Computed values

Mg₇Ti₉N₁₆ in P4̄2m
functional: r2SCAN
density ρ: 4.45 g/cm3
decomposition energy (negative if stable): 28 meV per atom
energy of cohesion: 5.68 eV per atom
DOS at E_F: 0.16 per eV per atom

KBe₂AlO₄ in P3̄m1
functional: r2SCAN
density ρ: 3.43 g/cm3
energy of cohesion: 5.64 eV per atom

rutile-type MgH₂
functional: r2SCAN
density ρ: 1.45 g/cm3
decomposition energy (negative if stable): -265 meV per atom
energy of cohesion: 2.39 eV per atom
measured: density 1.45 g/cm³, cohesive energy 2.27 eV per atom

2H-GeSi
functional: r2SCAN
density ρ: 3.93 g/cm3
decomposition energy (negative if stable): 28 meV per atom
energy of cohesion: 4.25 eV per atom

K₂MgGeO₄ in Pca2₁
functional: r²SCAN+rVV10
density ρ: 3.28 g/cm3
decomposition energy (negative if stable): -7 meV per atom
energy of cohesion: 4.64 eV per atom

MgB2 in Cmmm
functional: r2SCAN
density ρ: 2.52 g/cm3
decomposition energy (negative if stable): 194 meV per atom
energy of cohesion: 4.69 eV per atom
DOS at E_F: 0.20 per eV per atom
measured: MgB2 (P6/mmm): density 2.62 g/cm³ (theoretical (X-ray) density), cohesive energy 323.3 kcal/mol, or 4.673 eV per atom (derived from the formation enthalpy)

TlBi in Pmma
functional: r²SCAN+rVV10
density ρ: 10.91 g/cm3
decomposition energy (negative if stable): 26 meV per atom
energy of cohesion: 2.44 eV per atom
DOS at E_F: 0.36 per eV per atom

KGeSb in R3m
functional: r²SCAN+rVV10
density ρ: 4.10 g/cm3
decomposition energy (negative if stable): 38 meV per atom
energy of cohesion: 2.93 eV per atom

Mg₂HfZr₂ in I4/mmm
functional: r2SCAN
density ρ: 6.01 g/cm3
decomposition energy (negative if stable): -4 meV per atom
energy of cohesion: 4.27 eV per atom
DOS at E_F: 0.69 per eV per atom

Ni₁₅Zn₄As in P4/mmm
functional: r2SCAN
density ρ: 9.14 g/cm3
decomposition energy (negative if stable): 21 meV per atom
energy of cohesion: 4.05 eV per atom
DOS at E_F: 0.62 per eV per atom

Co3Be17Al4 in P-43m
functional: r2SCAN
density ρ: 3.40 g/cm3
decomposition energy (negative if stable): 34 meV per atom
energy of cohesion: 4.09 eV per atom
DOS at E_F: 0.33 per eV per atom

HgCd₃Se₈ in R3̄
functional: r²SCAN+rVV10
density ρ: 6.58 g/cm3
energy of cohesion: 2.56 eV per atom